First-principles data

formula & system & theory & remark & result \\
\hline
Ru (0001), bare & reaction Hf(NMe2)4 → Hf(NMe2)3* + NMe2* (Hf(NMe2)4 = tetrakis(dimethylamido)hafnium) at a full inhibitor layer of butanal (bound by butanal → C4H7O* + ½ H2; 3.8 per nm²), less one molecule per cell,, surface cell area 1.57 nm² & rev-vdW-DF2//r2SCAN+rVV10 & not checked against measurements; a higher saddle may lie on the way; the inhibitors move aside, over an unknown barrier & TS energy relative to separated reactants -0.53 eV; reaction barrier from the adsorbed state 0.02 eV; E$_{TS}$(inhibited) − E$_{TS}$(uninhibited), each at its best site 2.02 eV \\
amorphous indium zinc oxide with an atomic In:Zn ratio of 1:3 & O atom (bonded to 1 In and 3 Zn; 3.09 Å from the defect) at interstitial H (charge -1; as H on metal; nearest metals Zn at 1.6 Å, Zn at 1.9 Å, In at 2.7 Å, Zn at 2.9 Å and Zn at 2.9 Å) & LAK on r2SCAN geometries & such values missed their lab check; a learned potential made the glass; usually not the lowest form at this charge; includes a lasting rearrangement of the glass & ¹⁷O quadrupole coupling C_Q (eQV_zz/h) 0.91 MHz \\
the gas-phase dissociation IrFCl3 → IrFCl2 + Cl & - & ωB97M-V//ωB97X-D3(BJ) & not checked against measurements & bond dissociation energy (BDE) at 0 K 2.26 eV \\
ferroelectric Pca2_1 Hf$_{0.5}$Zr$_{0.5}$O$_{2}$(001) film sandwiched between Pd(111) electrodes under short-circuit conditions & 8-cation-plane slab with ordered cations, fcc Pd epitaxially strained to the slab, atomically abrupt contacts, no domain walls, zero of polarization at cubic fluorite & HSE06 band edges on the r2SCAN+rVV10 line-up & this method missed its lab check; the electrode is strained by up to 5.4% & electron barrier height for polarization directed away from the interface 2.89 eV; Schottky barrier for electrons Φ$_{Bn}$ (P toward the contact) 3.22 eV; hole injection barrier at the electrode from which the polarization points away 2.87 eV; hole SBH at the interface on the head side of the polarization vector 2.55 eV \\